Calculated properties

## 1L-PtS₂ on polar 1L-Ga₂Te₃ (α-In₂Se₃ type), 2×2 on √3×√3 R30°, polar layer lattice-matched by strain and polarized away from PtS₂, contact on its octahedral side
HSE06 on r2SCAN+rVV10 geometries results
remark: not checked against measurements
conduction band edge difference (PtS₂ minus polar layer): 0.582 eV
PtS₂ CBM referenced to the vacuum level on the polar-layer side: -3.345 eV

## Si3H8 adsorbed on Si-terminated Mo3Si(110) precovered with 14.8 F per nm², 1.35 nm² cell
rev-vdW-DF2 results
remark: the surface itself rearranges; the layer rearranges into a lower form than its reference; it may split as it lands; may include a further rebuilding of the surface
Bader charge on the adsorbate (net): 0.05 e
adsorption-induced work function shift Δφ: -0.06 eV
highest harmonic wavenumber of the adsorbate: 2165 cm^-1

## formation of SiH₃(CH₃) and SiF(OH)₂(ONH₂) from NH₂OH and SiF(OH)₂(CH₂SiH₃) in aqueous solution, solutes in molecular (undissociated) form, 1 M in pure water, implicit solvation only
LC-ωPBE-D3(BJ)/SMD//B3LYP-D4 results
remark: checked against only a few measurements
reaction free energy at 25 °C: -66.7 kJ/mol

## a Si dangling bond (backed by three N) with added H near the interface of Si3N4 on the polar faces of GaN, 1.0 Å into the amorphous Si3N4 from interface 2, the N face, (000-1), of GaN against Si3N4
HISS results
remark: one site in one model; a lower structure may be missing; a form with H as a separate proton is probably lower; not checked against measurements
reaction energy ΔE of passivation by atom exchange with H₂ molecules, for a Fermi level in the middle of the GaN band gap (ΔE < 0 if exothermic): -0.44 eV

## amorphous Ga-Zn oxide (Ga:Zn = 5:1), O atom (bonded to 3 Ga; 2.41 Å from the defect) at an O vacancy holding one H (charge -1; as H on metal; the missing O was bonded to 3 Ga; nearest metals Ga at 1.5 Å, Ga at 1.5 Å, Ga at 1.8 Å, Ga at 3.3 Å and Ga at 3.5 Å)
HSE06 on r2SCAN geometries results
remark: such values missed their lab check; a learned potential made the glass; metals trap two of the electrons
electric quadrupole coupling constant C_Q of the O-17 nucleus: 6.44 MHz

## bixbyite In2O3 (Ia-3), F on O's site next to a vacancy of In, on the In site with 6 O neighbours at a mean 2.19 Å, net spin 1 μB at charge -1 and 0 μB at charge -2
HSE06 results
remark: one charge is never the lowest (negative U); the host also self-traps holes; such barriers missed their lab check, and real ones can be far lower
Marcus-theory energy barrier to hole capture, initial charge -2: 0.07 eV

## gas-phase conversion of Nb(N(CH₃)₂)5 to Nb(N(CH₃)₂)4(SiH₃) by Si₂H₆ with elimination of SiH₃N(CH₃)₂
ωB97X-D3(BJ) results
r_Nb–Si (new bond in product 1): 2.62 Å
Mayer's bond order for the new niobium-silicon bond in the first-listed product: 0.95
partial atomic charge (Hirshfeld) on Nb in product 1: 0.73 e
Si–N internuclear separation for the new bond in the second-listed product: 1.72 Å
Mayer bond order of the new Si-N bond in the second product: 1.11
partial atomic charge of silicon in the second product (Hirshfeld method): 0.34 e

## Rh (No. 225), antimony atoms randomly occupying rhodium lattice sites, concentration of 2.9 per 100 host sites, no thermal vibrations, isotropic average
PBEsol + Kubo-Greenwood results
ρ_res: 10.9 μΩ·cm
residual resistivity per unit defect concentration: 3.8 μΩ cm per % of sites

## the gas-phase oxidative addition Ir(CH2CHCH2)(CO)3 + N2H4 → Ir(CH2CHCH2)(NH2)2(CO)3
ωB97M-V//ωB97X-D3(BJ) results
transmission coefficient κ (Eckart tunneling, highest TS, 100 °C): 1.4
transmission coefficient κ (Eckart tunneling, highest TS, 200 °C): 1.2
transmission coefficient κ (Eckart tunneling, highest TS, 300 °C): 1.1
transmission coefficient κ (Eckart tunneling, highest TS, 400 °C): 1.1

## HfC (Fm-3m), dissolved Rh, rich limits set by the pure elements or spontaneous vacancies, ignoring other compounds
r²SCAN results
remark: this method missed its lab check; this route is in doubt
equilibrium E_a for Hf-vacancy-assisted diffusion from the ground-state site, Hf-rich: 11.99 eV
C-rich equilibrium activation enthalpy of diffusion via V_Hf, with its most stable site as the zero of energy: 10.27 eV

## CH₃CHCHN(CH₃)CH₃ on the Al-terminated (101̄1) surface of Ni₂Al₃
r2SCAN+rVV10//rev-vdW-DF2 results
remark: the same calculation in rev-vdW-DF2 missed its lab check on binding energies
harmonic-oscillator adsorption free energy at 10 Pa, 200 °C: -0.86 eV
harmonic-oscillator adsorption free energy at 10 Pa, 300 °C: -0.54 eV
harmonic-oscillator adsorption free energy at 10 Pa, 400 °C: -0.24 eV

## H2O2 adsorbed on hydroxylated wurtzite ZnO(0001), with 5.6 bridging OH per nm², coverage 0.92 per nm², reacted: split into O2H (on Zn) and H (on O), 1 O-H bond opened
r2SCAN+rVV10 results
remark: not checked against measurements; the slab has an unscreened polarization field; other products may be lower
adsorption energy with surface reaction, referenced to the gas-phase molecule (exothermic negative): -1.72 eV

## zincblende GaAs, sulfur–oxygen complex (S_As–O_As), charge state +1, total spin 1/2, point group approx. Cs
DD-PBE0 on HSE06 geometries results
remark: this charge is never the stable one
sum of As atomic spin populations: 0.31 electrons
sum of Ga atomic spin populations: 0.55 electrons
sum of O atomic spin populations: 0.08 electrons
sum of S atomic spin populations: 0.06 electrons

## reaction 3 Al(CH3)3(g) + ZrI4(g) → ZrAl3(s) + 5/2 C2H6(g) + 4 CH3I(g)
optB88-vdW//rev-vdW-DF2 results
remark: this method missed its lab check, putting depositions too far uphill
electronic energy of reaction: 2.20 eV
free energy of reaction, ΔG_r, at 200 °C and a partial pressure of 1 bar for each gas: 1.90 eV
free energy of reaction, ΔG_r, at 300 °C and a partial pressure of 1 bar for each gas: 1.80 eV
free energy of reaction, ΔG_r, at 400 °C and a partial pressure of 1 bar for each gas: 1.70 eV

## short-circuited Ru(0001)/Hf₀.₅Zr₀.₅O₂(111)/Ru(0001) capacitor with a polar Pca2_1 film, 6 cation planes thick, ordered alloy, hcp Ru strained to fit the film, abrupt single-domain model, polarization counted from cubic fluorite, with V in place of all the outermost cations and 1/2 O added for each outermost cation at its top interface, polarized away from the top interface
r2SCAN+rVV10 results
remark: not checked against measurements; sensitive to spin
D at the film center: 30.7 μC/cm2

## amorphous In-Ga-O with In:Ga = 2:1, In atom (bonded to 6 O at 2.11 to 2.36 Å), undefected host, quenched structure no. 4
r2SCAN with semicore states results
remark: such values missed their lab check, which had only other elements; a learned potential made the glass
C_Q(¹¹⁵In): -109 MHz

## zincblende CdTe (No. 216), aluminum interstitial (Alᵢ)
DD-RSH-CAM results
remark: the guest may have taken a host atom's site
nearest-neighbour Al–Te distance, charge state +2: 2.64 Å
nearest-neighbour Al–Cd distance, charge state +1: 2.63 Å

## initially bare ZrO₂(1̄11) (monoclinic phase) + 3.0 HF/nm² adsorbed, 1.33 nm² surface cell
HSE06//r2SCAN+rVV10 results
remark: a rebuilt layer, which a real surface needn't reach
E_v of the slab's upper half relative to E_vac: -7.72 eV
E_LUMO − E_vac for the upper half of the slab: -2.15 eV

## A-type La₂O₃, hydrogen–silicon complex (Hᵢ–Si_La), charge +1, spin 1/2, about C1 symmetry, nucleus: O with 4 La at 2.32 to 2.43 Å, 4.6 Å from the atom with the most spin
r2SCAN on HSE06 geometries results
remark: this charge is never the stable one; probably depends on the cell's size
¹⁷O C_Q: 0.92 MHz
∫(ρ↑ − ρ↓) dV over the atom's Voronoi cell: 0.075 electrons

## BAs (F-43m) with 3.12% of the B atoms replaced by Cd (1.1×10²¹ cm⁻³), periodically doped with neutral impurities, r2SCAN cell parameters from before doping, excluding SOC
r²SCAN results
remark: not checked against measurements
calculated band gap E_g of the undoped host: 1.364 eV

## elementary step *N₂H₄ → 2 *NH₂ on Mo(321) in the presence of 3.0 preadsorbed (CH₃)₃CN species per nm², surface cell area 1.67 nm²
harmonic transition-state theory on r2SCAN+rVV10//rev-vdW-DF2 results
remark: the same calculation in rev-vdW-DF2 missed its lab check on clean surfaces' barriers; the layer has a lower arrangement that the search missed; the layer rearranges into a higher form than its reference, and a lower one may exist; the search may have missed a lower arrangement of the layer
log10 of the forward rate constant in s⁻¹ at 200 °C: 10.9
log10 of the forward rate constant in s⁻¹ at 300 °C: 11.4
log10 of the forward rate constant in s⁻¹ at 400 °C: 11.7
lg(k_rev/s⁻¹) at 300 °C, site-normalised, unit coverages: -21.3

## α-cristobalite SiO₂(101) surface with 4.9 single silanol groups/nm², reaction La-O-H* + SiCl4 → La-O-SiCl3* + HCl (next cycle's ligand exchange; following O-H* + LaCp3 → O-La(C5H5)2* + CpH and then O-La(C5H5)2* + H2O → O-La(C5H5)(OH)* + CpH and then O-La(C5H5)(OH)* + H2O → O-La(OH)2* + CpH; the grafted La is bonded to two O and two OH of the surface), 1.63 nm² supercell
rev-vdW-DF2//r2SCAN+rVV10 results
remark: not checked against measurements; the starting surface has a lower form
initial-state adsorption energy ΔE_ads (negative if energetically favourable): -1.19 eV
reaction energy from separated reactants to separated products: -0.92 eV
energy of the adsorbed products relative to the separated reactants, prior to desorption: -1.22 eV
desorption energy of the gas-phase product: 0.30 eV

## reaction Al(hfac)I* → Al(hfac)* + I* on Al/Cu-terminated η2-CuAl(001) (axes b < c < a), hfac: hexafluoroacetylacetonate
rev-vdW-DF2 results
remark: this method missed its lab check
E_a from the adsorbed reactant: 0.42 eV

## reaction Ru(cymene)(chd)(g) + 69/4 O2(g) → Ru(s) + 16 CO2(g) + 17/2 H2(g) + 5/2 H2O(g), chd: 1,3-cyclohexadiene, cymene: p-cymene
ωB97M(2) with measured sublimation enthalpies results
remark: the same calculation in ωB97M-V missed its lab check
enthalpy of reaction at 298 K: -71.02 eV

## single Cs atom on free-standing monolayer 1H-MoSe₂ with a single Mo vacancy
r2SCAN+rVV10 results
remark: this method missed its lab check
binding energy at the most stable site, relative to the free atom (positive = bound): 3.24 eV
energy at the penetration transition state, referenced to the free atom: 1.55 eV
formation energy at the most stable site, referenced to bulk Cs: -2.47 eV
transition-state energy for passing through the sheet, relative to bulk Cs: 2.33 eV
energy relative to an adatom on the pristine sheet at its deepest site: -1.41 eV
energy at the top of the pass-through path measured from the adatom state on the pristine monolayer: 3.38 eV

## HNMe2 adsorbed on fluorinated anatase TiO2(001), with 4.7 terminal F per nm², associative (non-dissociative) adsorption at 0.78 nm⁻²
r2SCAN+rVV10 results
remark: the real surface's reconstruction is left out
Bader charge on the adsorbate (net, positive for electron loss): 0.19 e
ΔE_vac on adsorption: -1.02 eV

## tetragonal rutile SnO₂, hydrogen–indium complex (Hᵢ–In_Sn), charge +1, spin 1/2, about C1 symmetry, nucleus: Sn with 6 O at 2.04 to 2.09 Å, 4.91 Å from the atom with the most spin
PBEsol on HSE06 geometries results
∫(ρ↑ − ρ↓) dV over the atom's Voronoi cell: -0.001 electrons

## Co impurity in a Σ3 [11̄0](112) symmetric tilt boundary of FCC Ir, GB solute coverage = 1.38 atoms nm⁻²
RPBE results
remark: the same calculation in r2SCAN missed its lab check
segregation energy at the most favorable segregation site, referenced to the lowest-energy bulk Ir site (negative means segregation is favorable): -0.10 eV

## gallium dangling bond back-bonded to three N atoms with an F atom added, near the interface of HfO₂ on GaN(0001), 0.7 Å into the GaN from its (0001) gallium-face interface with HfO₂ (interface 1)
HSE06 results
remark: one site in one model; the site was built around H, so may be tight; a lower structure may be missing; the passivant also bonds to other atoms; not checked against measurements
binding energy of F relative to an interstitial F 5.1 Å into the GaN, E_F at the VBM of GaN (positive = bound): 4.06 eV
energy gained by moving F from an interstitial site 5.1 Å into GaN to the bound site, E_F at the gap centre of GaN: 4.06 eV
E_b (positive = bound) vs. F_i at 5.1 Å depth in GaN, E_F = E_CBM of GaN: 3.73 eV

## α-Al2O3 (R-3c), Y on Al's site next to a vacancy of O, net spin 1 μB at charge +1 and 0 μB at charge 0
r2SCAN + one-dimensional multiphonon theory with HSE06 coupling results
remark: other routes probably dominate; such values missed their lab check badly, and real capture can be far faster
direct non-radiative multiphonon capture cross-section for electrons at room temperature, defect initially in charge state +1: 1.6e-19 cm²

## Ta₄N₅ (No. 87), tantalum-site calcium (Ca_Ta), element-rich limits at μ_i = μ_i(pure element) or where a vacancy formation energy reaches zero, other compounds neglected
PBEsol on r2SCAN geometries results
remark: not checked against measurements
defect formation energy of dissolved Ca, Ta-rich chemical potentials, bulk Ca reference: 0.96 eV
defect formation energy of dissolved Ca, N-rich chemical potentials, bulk Ca reference: -1.88 eV

## amorphous indium gallium zinc oxide with an atomic ratio of In:Ga:Zn = 1:3:2, O atom (of those within 4 Å) whose 1s level changes most at an O vacancy (charge 0)
r2SCAN with a full core hole results
remark: such values missed their lab check; a learned potential made the glass; some sites include a lasting rearrangement of the glass
1σ(ΔE_centroid) for O K-edge absorption over 32 sites: 0.21 eV
⟨ΔE_centroid⟩ (O K-edge XAS, same atom with defect minus without, mean over the 10 sites bonded to 2 Ga and 1 Zn): 0.12 eV
⟨ΔE_centroid⟩ (O K-edge XAS, same atom with defect minus without, mean over the 5 sites bonded to 1 Ga and 3 Zn): 0.06 eV
per-atom defect-induced shift of the O K-edge centroid, averaged over the 4 O sites coordinated by 1 In, 2 Ga and 1 Zn: -0.05 eV
per-atom defect-induced shift of the O K-edge centroid, averaged over the 3 O sites coordinated by 1 In, 1 Ga and 1 Zn: 0.10 eV